We ran r2SCAN on weberite Na₂CuGaF₇ and found that its NN Ga–F separation is 1.87 Å, its NN Cu–F separation is 1.91 Å and its NN Na–F separation is 2.14 Å.
We ran r2SCAN shifted to the HSE06 gap on PbTiTeO₆ (space group P-31c) and found that its no(589 nm) is 2.20 and its index of refraction along c at a wavelength of 589 nm is 2.15.
We ran HSE06 on CsCuPuCl6 (space group C2) and found that its computed band gap is 1.20 eV.
When RaTiO₃ (radium titanium oxide) (space group Pm-3m) is calculated with r2SCAN, the V/N is 13.3 Å^3/atom.